First-principles data

compound	system	method	remark	ΔE_barrier for the DW to pass the defect, overall, easier direction [eV]	overall migration barrier of the domain wall past the defect in the harder direction [eV]
Sr_Hf–V_O pair at the 180° (100) DW in polar o-phase Hf₀.₅Zr₀.₅O₂ (Pca2_1)	with the tetragonal pattern reversed and the polar layers in register, cations ordered in planes that alternate along c, charge 0, defect at (0, 0, 0) and (0.25, -0.25, 0.25) of the non-polar parent's cell, 3-fold O site, one defect per 51 Å² of wall, wall moving with oxygen crossing the cation plane	HSE06 on r2SCAN+rVV10 geometries	not checked against measurements; the wall slides freely from some places; a well on the path isn't counted	1.515	1.522
vacancy of O at the head-to-tail 90° domain wall on (011) in polar orthorhombic (Pca21) Hf0.5Zr0.5O2	a twin that exchanges b and c, by the operation (a,c,b), cations ordered in planes that alternate along a, charge 0, defect at (0.25, 0.75, 0.75) of the non-polar parent's cell, 3-fold O site, one defect per 75 Å² of wall, wall moving with oxygen staying in its cation tetrahedron	HSE06 on r2SCAN+rVV10 geometries	not checked against measurements; the wall slides freely from some places	0.291	0.294
180° domain wall on (010) in ferroelectric orthorhombic Pca2_1 HfO₂ with N substituted for O at the wall	with the tetragonal pattern kept and the polar layers in register, at -2% biaxial strain across the polar axis, charge -1, defect at (0.25, 0.75, 0.25) of the non-polar parent's cell, 3-fold O site, one defect per 52 Å² of wall, wall moving with oxygen staying in its cation tetrahedron	HSE06 on r2SCAN+rVV10 geometries	not checked against measurements; the wall slides freely from some places; uncorrected for its images' field, which can attract the wall	0.540	0.541
Al in place of Hf paired with a vacancy of O at the head-to-tail 90° domain wall on (011) in polar orthorhombic (Pca21) HfO2	a twin that exchanges b and c, by the operation (a,c,b), charge +1, defect at (0.5, 0, 0.5) and (0.25, -0.25, 0.75) of the non-polar parent's cell, 3-fold O site, one defect per 74 Å² of wall, wall moving with oxygen staying in its cation tetrahedron	r2SCAN+rVV10	not checked against measurements; the periodic cell distorts the wall's potential step; the wall slides freely from some places; only estimated from the clean wall's barrier; uncorrected for its images' field, which can attract the wall	0.556	1.514